Calculated properties

Task: estimate the r2SCAN+rVV10 result for a free-standing (100) film of 6 cation layers cut from polar orthorhombic (Pca21) ZrO2 (polar axis c, with 1 × (O replaced by NH) on each face per 26 Å² cell) (remark: not checked against measurements; the bare film is only metastable).
Answer: reaction energy relative to the bare film per O replaced by NH, with NH₃ consumed and H₂O released (negative if favorable) 1.093 eV

Task: estimate the DD-PBE0 on HSE06 geometries result for Pd on the Ti site (Pd_Ti) in tetragonal strontium titanium trioxide in I4/mcm, tetragonal (charge -2, spin 1, about Ci symmetry, nucleus: Ti with 6 O at 1.80 to 2.02 Å, 3.9 Å from the atom with the most spin, mean of 4 alike) (remark: hardly checked against measurements for such a metal; some of the distortion may be the host's own; the orbital term is left out, and may be large).
Answer: ⁴⁷Ti anisotropic hyperfine coupling b (A∥ = a + 2b) -0.67 MHz

Q: What does HSE06 hybrid DFT give for a defect pair of Zr on the Hf site and Zr on the Hf site (Zr_Hf–Zr_Hf) in orthorhombic hafnium(IV) oxide in Pca2₁, orthorhombic (charge -1, spin 1/2, about C1 symmetry, nucleus: Hf with 7 O at 2.04 to 2.27 Å, 3.52 Å from the atom with the most spin) (remark: hardly checked against measurements for such a metal; the electron may be partly the host's own; the isotropic part lacks core polarization)?
A: The ¹⁷⁷Hf A-tensor eigenvalue of smallest magnitude is 11.0 MHz, the ¹⁷⁷Hf principal hyperfine coupling constant (middle by magnitude) is 11.4 MHz and the largest-magnitude principal value of the ¹⁷⁷Hf hyperfine tensor is 12.2 MHz.

Task: estimate the HSE06 (relaxed in HSE06) result for a substitutional fluorine impurity (F_O) in amorphous In-Ga-Zn-O of composition In:Ga:Zn = 2:1:1 (site: O, original bonds: O–In 2.02 Å, O–In 2.06 Å, O–In 2.12 Å) (remark: a learned potential made the glass; not checked against measurements; one site in one model).
Answer: Fermi level, counted upwards from the conduction band minimum, at which the ion takes two electrons and parts into a neutral O vacancy and a distant ion (charge +1) 0.53 eV

Q: What does r2SCAN meta-GGA give for a Zn atom (bonded to 4 O; 3.60 Å from the defect) at interstitial H (charge +1; as a hydroxyl; nearest metals Ga at 2.6 Å, In at 2.7 Å, In at 2.8 Å, In at 2.9 Å and Zn at 3.3 Å) in amorphous In-Ga-Zn oxide (In:Ga:Zn = 5:1:6) (remark: not checked against measurements; a learned potential made the glass; without the cell's charged background, about 0.2 eV higher per unit of positive charge; with the core hole its sign may differ)?
A: The initial-state chemical shift of the Zn 1s binding energy from its mean in the defect-free film is 0.01 eV and the initial-state Zn 1s core-level binding energy shift relative to the same atom in the defect-free structure is 0.02 eV.

Q: What does r2SCAN ΔSCF on r2SCAN+rVV10 geometries give for a surface Ir atom (bonded to 9 Ir, and to Ta of the adsorbate; 0.1 Å above the adsorbate-free surface's top heavy atom) beside intact adsorbed TaF5 on adsorbate-free Ir (111) facet (coverage 0.98 × 10¹⁴ cm⁻²) (remark: its lab check passed, but had no case like this)?
A: The BE(Ir 4f7/2) relative to the Fermi edge with single-line experimental calibration is 60.28 eV, the Ir 4f7/2 chemical shift referenced to the substrate's own Ir 4f7/2 line is -0.53 eV, the initial-state component of the Ir 4f7/2 binding energy shift with respect to the substrate line is -0.69 eV and the core-hole screening contribution to the Ir 4f7/2 BE shift relative to the substrate signal is 0.16 eV.

Task: estimate the HSE06 hybrid DFT result for interstitially incorporated H close to where an amorphous Al₂O₃ film meets bixbyite-phase In₂O₃(001) (2.3 Å on the In₂O₃ (bixbyite) side of interface 1, bonded to 1 oxygen at charge +1 but to 2 indium at charge -1) (remark: one site in one model; its depth differs with its charge; this method missed its lab check).
Answer: effective U for charge state 0 -3.83 eV

Q: What does r2SCAN+rVV10 give for the reaction Si-O + HBr → Si-Br + H-O of one molecule with one Si-O bond in a-La₂Si₂O₇ (scission of a representative 1.66 Å bond, with 4 O around the attacked silicon and 2 Si subtending 118° at the leaving oxygen) (remark: this method missed its lab check on reaction energies; a learned potential made the glass; other bonds change too; the search is unsure in glasses with a metal)?
A: The reaction energy relative to the gas-phase molecule and the pristine glass (negative = exothermic) is 0.93 eV.